Crystal	Space group	System	Method	Remark	Result
wurtzite ZnO	-	-1.5% biaxial strain in the (11-20) plane	PBE	-	strain energy per atom 3.220 meV/atom; mean biaxial stress (tension positive) -2.599 GPa
K2HgTiTe4	I-42m	-1.5% biaxial strain in the (001) plane	MACE-MPA-0+D3(BJ) (machine-learned potential)	-	strain energy per atom 1.555 meV/atom; mean biaxial stress (tension positive) -0.518 GPa
ordered RuGe0.75Sn0.25	R3	+0.8% biaxial strain in the (0001) plane	MACE-MPA-0 (machine-learned potential)	-	strain energy per atom 1.943 meV/atom; mean biaxial stress (tension positive) 2.484 GPa
orthorhombic ZnSiN2	-	-2% uniaxial strain along [010]	CHGNet 0.3.0 (machine-learned potential)	-	strain energy per atom 2.855 meV/atom; axial stress under uniaxial loading (tensile positive) -4.267 GPa
CrGe2S3	Immm	-2.4% uniaxial strain along [001]	SevenNet-l3i5 (machine-learned potential)	doubtful: it relaxed to a cell whose proportions differ from the given one's by over 8%	strain energy per atom 0.882 meV/atom; axial stress under uniaxial loading (tensile positive) -0.620 GPa
L10 FeNi	-	-1% biaxial strain in the (001) plane	PET-OMat-S (machine-learned potential)	-	strain energy per atom 1.572 meV/atom; mean biaxial stress (tension positive) -2.321 GPa
WSSe	P-3m1	+1.5% shear strain between [1-100] and [11-20]	GFN1-xTB (tight binding)	-	strain energy per atom 1.034 meV/atom; shear stress component 1.225 GPa
MnFe4Co3	Pm	-1% uniaxial strain along [001]	PET-OMat-S (machine-learned potential)	-	strain energy per atom 0.996 meV/atom; axial stress under uniaxial loading (tensile positive) -2.823 GPa
V3Cr3Ga2	Pmm2	+1.12% shear strain between [001] and [010]	PET-OMat-S (machine-learned potential)	-	strain energy per atom 0.422 meV/atom; shear stress component 0.865 GPa
ordered HgSe0.5Te0.5	P-4m2	+3.6% shear strain between [110] and [001]	PBE	-	strain energy per atom 2.375 meV/atom; shear stress component 0.636 GPa
2H-GaAs	-	-1.5% biaxial strain in the (0001) plane	MACE-MPA-0 (machine-learned potential)	-	strain energy per atom 5.058 meV/atom; mean biaxial stress (tension positive) -2.337 GPa
AgNO3	R3c	-1% uniaxial strain along [0001]	PBEsol	-	strain energy per atom 0.156 meV/atom; axial stress under uniaxial loading (tensile positive) -0.196 GPa
ordered Ga1.5Al0.5NP	Cmm2	+1.2% biaxial strain in the (001) plane	PBEsol+D3(BJ)	-	strain energy per atom 2.270 meV/atom; mean biaxial stress (tension positive) 1.993 GPa
TiNbAlC	P-3m1	+3.6% uniaxial strain along [0001], other dimensions held	PET-OMAD-S (machine-learned potential)	-	strain energy per atom 14.11 meV/atom; axial stress under uniaxial loading (tensile positive) 8.714 GPa
ordered Ba0.5Sr0.5TiO3	P4/mmm	+1.6% uniaxial strain along [001], other dimensions held	PBE	-	strain energy per atom 2.670 meV/atom; axial stress under uniaxial loading (tensile positive) 4.282 GPa
β-Ag2Te	P2_1/c	-4.5% biaxial strain in the (010) plane	MACE-MPA-0 (machine-learned potential)	-	strain energy per atom 26.91 meV/atom; mean biaxial stress (tension positive) -4.256 GPa